According to PBEsol, ScInN2 in C2/m has a lattice constant a of 10.69 Å, a lattice constant b of 3.233 Å, a lattice constant c of 5.567 Å, a density of 6.566 g/cm³, a mean distance to the nearest neighbour of 2.252 Å and a β of the conventional cell of 99.20 °.
At the PBE level, K2TlIn in F-43m, no. 216 shows a lattice constant a of 8.198 Å, a density of 4.790 g/cm³, a mean distance to the nearest neighbour of 3.550 Å and a shortest distance between two atoms of 3.550 Å.
According to PBE+D3(BJ), TiSnS4 in P-3m1, no. 164 (-1.2% biaxial strain in the (0001) plane) has a lattice constant a of 3.488 Å and a lattice constant c of 11.41 Å.
At the PBE level, a silver-on-rhenium substitution in TaRe in Cmmm, no. 65 (substitution level 1/16) shows a lattice constant a of 3.212 Å, a lattice constant b of 4.602 Å, a lattice constant c of 4.460 Å, a mean distance from the doped site to its 8 nearest neighbours of 2.838 Å and a change in volume per atom of 0.546 %.